Simulation summary

* amorphous InGaZnO4 (a-InGaZnO4), In atom (neighbours O at 2.00, 2.13 and 2.15 Å; H at 1.73 Å; nearest metal Zn at 3.29 Å; 1.73 Å from the defect) at an O vacancy with one H 3.5 Å away (charge -1; as H on metal; the missing O was bonded to 3 In and 1 Zn; the metals nearest to the vacant site are Zn at 1.5 Å, Zn at 1.7 Å, Zn at 1.8 Å, Zn at 2.4 Å and Zn at 3.2 Å): DFT-r2SCAN (remark: not checked against measurements; a learned potential made the glass; metals trap two of the electrons, and in HSE06 such forms are almost never as stable as charge +1; includes a lasting rearrangement of the glass; without the cell's charged background, about 0.2 eV higher per unit of positive charge; with the core hole its sign may differ) initial-state In 1s binding-energy shift (relative to its element's mean in the defect-free film) 0.01 eV, initial-state In 1s binding-energy shift (relative to the same atom without the defect) 0.09 eV
* amorphous In-Zn mixed oxide with a molar In-to-Zn ratio of 5:1, In atom (bonded to 5 O; 3.96 Å from the defect) at an O vacancy holding two H (charge 0; as two H on metals; the missing O was bonded to 3 In; nearest metals In at 1.8 Å, In at 2.2 Å, In at 2.3 Å, In at 3.1 Å and In at 3.3 Å): DFT-r2SCAN (remark: not checked against measurements; a learned potential made the glass; includes a lasting rearrangement of the glass; with the core hole its sign may differ) initial-state In 1s binding-energy shift (relative to its element's mean in the defect-free film) 0.18 eV, initial-state In 1s binding-energy shift (relative to the same atom without the defect) -0.09 eV
* non-crystalline In–Ga–Zn oxide with [In]:[Ga]:[Zn] = 2:3:1, In atom (bonded to 6 O; 3.06 Å from the defect) at interstitial H (charge +1; as a hydroxyl; nearest metals Ga at 2.5 Å, Zn at 2.6 Å, Zn at 2.8 Å, In at 2.9 Å and In at 2.9 Å): DFT-r2SCAN (remark: not checked against measurements; a learned potential made the glass; without the cell's charged background, about 0.2 eV higher per unit of positive charge; with the core hole its sign may differ) initial-state In 1s binding-energy shift (relative to its element's mean in the defect-free film) 0.55 eV, initial-state In 1s binding-energy shift (relative to the same atom without the defect) 0.06 eV
* non-crystalline In–Ga–Zn oxide with [In]:[Ga]:[Zn] = 2:1:2, In atom (neighbours O at 2.02, 2.13, 2.14, 2.16 and 2.42 Å; nearest metal Zn at 3.17 Å), defect-free, quenched sample 7: DFT-r2SCAN (remark: not checked against measurements; a learned potential made the glass) initial-state In 1s binding-energy shift (relative to its element's mean in the defect-free film) 0.15 eV
* non-crystalline In–Ga–Zn oxide with [In]:[Ga]:[Zn] = 3:1:1, In atom (bonded to 5 O; 3.70 Å from the defect) at an O vacancy holding one H (charge -1; as H on metal; the missing O was bonded to 2 In and 2 Zn; nearest metals Zn at 1.9 Å, In at 2.2 Å, In at 2.3 Å, Zn at 2.3 Å and Zn at 3.0 Å): DFT-r2SCAN (remark: not checked against measurements; a learned potential made the glass; it may ionize in a larger cell; metals trap two of the electrons, and in HSE06 such forms are almost never as stable as charge +1; without the cell's charged background, about 0.2 eV higher per unit of positive charge; with the core hole its sign may differ) initial-state In 1s binding-energy shift (relative to its element's mean in the defect-free film) -0.09 eV, initial-state In 1s binding-energy shift (relative to the same atom without the defect) -0.17 eV
* amorphous In-Ga-Zn oxide (In:Ga:Zn = 10:1:1), In atom (bonded to 6 O; 2.73 Å from the defect) at two interstitial H from a split H2 (charge 0; as one H on metal and a hydroxyl; the metals nearest to either H are In at 1.9 Å, In at 2.0 Å, In at 2.5 Å, In at 2.6 Å and In at 2.7 Å): DFT-r2SCAN (remark: not checked against measurements; a learned potential made the glass; with the core hole its sign may differ) initial-state In 1s binding-energy shift (relative to its element's mean in the defect-free film) -0.07 eV, initial-state In 1s binding-energy shift (relative to the same atom without the defect) 0.39 eV
* non-crystalline In–Ga–Zn oxide with [In]:[Ga]:[Zn] = 5:1:6, In atom (bonded to 5 O; to 6 O without the defect; 2.62 Å from the defect) at interstitial H (charge -1; as a hydroxyl; nearest metals In at 2.6 Å, In at 2.6 Å, In at 2.6 Å, Ga at 2.7 Å and Zn at 2.9 Å): DFT-r2SCAN (remark: not checked against measurements; a learned potential made the glass; it may ionize in a larger cell; metals trap two of the electrons, and in HSE06 such forms are almost never as stable as charge +1; includes a lasting rearrangement of the glass; without the cell's charged background, about 0.2 eV higher per unit of positive charge; with the core hole its sign may differ) initial-state In 1s binding-energy shift (relative to its element's mean in the defect-free film) -0.24 eV, initial-state In 1s binding-energy shift (relative to the same atom without the defect) 0.32 eV
* non-crystalline In–Ga–Zn oxide with [In]:[Ga]:[Zn] = 2:1:3, In atom (bonded to 6 O; 2.69 Å from the defect) at interstitial H (charge +1; as a hydroxyl; nearest metals Zn at 2.5 Å, Zn at 2.5 Å, Zn at 2.6 Å, In at 2.7 Å and In at 3.2 Å): DFT-r2SCAN (remark: not checked against measurements; a learned potential made the glass; includes a lasting rearrangement of the glass; without the cell's charged background, about 0.2 eV higher per unit of positive charge; with the core hole its sign may differ) initial-state In 1s binding-energy shift (relative to its element's mean in the defect-free film) -0.17 eV, initial-state In 1s binding-energy shift (relative to the same atom without the defect) 0.14 eV